Computed values

AuCl<sub>3</sub>Cs<sub>2</sub>K<sub>2</sub> (space group P4/mmm) / r2SCAN+SOC / mixing enthalpy with respect to Pm-3m K<sub>4</sub>AuCl<sub>3</sub> and Pm-3m Cs<sub>4</sub>AuCl<sub>3</sub> 35.45 meV atom⁻¹